First-principles data

Q: What does MACE-MPA-0 (machine-learned potential) give for BaPbMo2O8 (space group I-4, no. 82)?
A: The volume is 17 Å³ per atom.